Calculated properties

Q: What does r²SCAN+rVV10 give for the rhombohedral Bi4Se3(0001)/ilmenite-type CaSnO3(0001) interface (remark: this method failed a lab check: work of separation)?
A: The work of separation is 0.352 J/m².